DFT results

[SevenNet-0 (machine-learned potential)] Ga₄AlN₄As (space group I4̄m2), at 10 GPa (remark: doubtful: it relaxed to a cell whose proportions differ from the given one's by over 8%; without LO-TO splitting): top zone-centre optical mode = 661 cm^-1
[SevenNet-0 (machine-learned potential)] LiCa4P3N6 (space group Im-3m) (remark: without LO-TO splitting): top zone-centre optical mode = 1156 cm^-1
[PET-OMat-S (machine-learned potential)] Ga₂GeS (space group R3̄m) (remark: without LO-TO splitting): top zone-centre optical mode = 163 cm^-1
[DFT-PBEsol] PbSn2ZnS4 (space group Cm) (remark: without LO-TO splitting): top zone-centre optical mode = 313 cm^-1
[hybrid DFT (HSE06)] MgCu₂Ga (space group P4/mmm) (remark: without LO-TO splitting): top zone-centre optical mode = 287 cm^-1
[DFT (r2SCAN)] K₃GeSe₃ (space group C2/m), -2.4% biaxial strain in the (010) plane (remark: without LO-TO splitting): top zone-centre optical mode = 303 cm^-1
[N12] RbVBr₆ (space group C2/m) (remark: without LO-TO splitting): top zone-centre optical mode = 234 cm^-1
[PET-OMat-S+D3(BJ) (machine-learned potential)] Mg2In2S2Se3 (space group P-3m1) (remark: without LO-TO splitting): top zone-centre optical mode = 419 cm^-1